At the HSE06 fit to orders, Monte Carlo level, K₂Cu(CO₃)₂ (Fdd2) (transition: Curie) shows a HSE06 Curie temperature by total-energy mapping of 5 K.
According to HSE06 fit to orders, Monte Carlo, double perovskite NiMnIn₂O₆ (transition: Curie) has a HSE06 Curie temperature by total-energy mapping of 74 K.
As measured, Mn2In2O7 (Fd-3m) has a Curie temperature of 120 K (pyrochlore). At the HSE06 fit to orders, Monte Carlo level, Mn2In2O7 (Fd-3m) shows a HSE06 Curie temperature by total-energy mapping of 121 K.
According to HSE06 fit to orders, Monte Carlo, CuVF6 (P-1) (transition: Curie) has a HSE06 Curie temperature by total-energy mapping of 17 K.
According to HSE06 fit to orders, Monte Carlo, Ti₂VO₄ (Fdd2) (transition: Curie) has a HSE06 Curie temperature by total-energy mapping of 470 K.
In the lab, Co0.5Zn0.5Fe2O4 (alloy, Fd-3m) shows a Curie temperature of 543 K (ceramic). According to HSE06 fit to orders, Monte Carlo, ZnCoFe₄O₈ (F4̄3m) (transition: Curie) has a HSE06 Curie temperature by total-energy mapping of 194 K.
According to HSE06 fit to orders, Monte Carlo, SnVO₄ (Cmmm) (transition: Curie) has a HSE06 Curie temperature by total-energy mapping of 7 K.